orthorhombic In4Ag3 [No. 38], Cd substituting for In (Cd_In) (11-fold site), x_Cd = 12.5% by DFT (r2SCAN) (remark: doubtful) => electronic DOS in a window of about ±0.4 eV centered on the Fermi energy 0.305 states/eV per atom
tetragonal NbP (niobium phosphide) [No. 109], (110)-oriented surface, d_slab = 8.2 Å by SevenNet-0 (machine-learned potential) => surface energy per unit area 1.64 J m⁻²
diamond-cubic Ge [Fd-3m] by RPBE (remark: doubtful) => electronic DOS in a window of about ±0.2 eV centered on the Fermi energy 0.031 states/eV per atom
ZnSiCS, slab model of the (11-20) surface, thickness: approx. 8 Å, indexing: ordered cell by vdW-DF => calculated band gap Eg 0.66 eV
tetragonal InSb (indium antimonide) [No. 129], two-dimensional structure, 1 monolayer by PBE+D3(BJ) => mean nearest-neighbour (NN) spacing 2.969 Å, thickness between the outermost atoms 3.763 Å, unit-cell edge length a 4.592 Å
GaAl2P2As [P1], neutral P vacancy (site 2 of 4), 24-atom cell, from the pure elements by DFT (r2SCAN) (remark: doubtful: it includes the strain energy of another functional's geometry) => ΔEf 4.26 eV
monoclinic PtHfS2Se2 [No. 6] by MACE-MPA-0+D3(BJ) (machine-learned potential) => volume 21.6 Å³/atom
trigonal ZrTe2 (zirconium ditelluride) [No. 164], two-dimensional structure, 1 monolayer by optB88-vdW (remark: doubtful: it includes the strain energy of another functional's geometry) => formation energy from the elements -0.80 eV/atom
rhombohedral Al2TeSe [No. 160], two-dimensional structure, 2L by r²SCAN+rVV10 => electron affinity χ 3.87 eV
cubic Fe3AlCo4 [No. 229] by PW91 => magnetic moment per atom 1.76 μB per atom
tetragonal MnCuSb [No. 119], Bi substituting for Sb (Bi_Sb), 1-in-8 replacement by DFT (PBEsol) => unit-cell edge length a 4.254 Å, c lattice constant 5.974 Å, avg. dopant–NN distance (4 neighbors) 2.648 Å, volume change per atom 1.123 %
tetragonal Al4PSbAs2 [No. 82], neutral vacant As site (Va_As) (site 1 of 2), 32-atom simulation cell by DFT (r2SCAN) => average outward breathing displacement of the defect's nearest neighbours -0.121 Å, maximum host-atom displacement 0.769 Å
WMoS4 [Pmmn], sheet, 1 layer by DFT-LDA => electron affinity χ 4.04 eV
hexagonal SnCdCu2 [No. 187], (11-20)-oriented surface, d_slab = 6.3 Å by DFT (PBEsol) => work function 4.38 eV
β-quartz germanium dioxide by DFT (r2SCAN) (remark: doubtful: it includes the strain energy of another functional's geometry) => formation energy from the elements -1.70 eV/atom [lab value: GeO2 (phase not stated): formation enthalpy -580 kJ/mol (298 K)]
orthorhombic TaNb2CN2 [No. 38] by MACE-MPA-0 (machine-learned potential) => volume 11.2 Å³/atom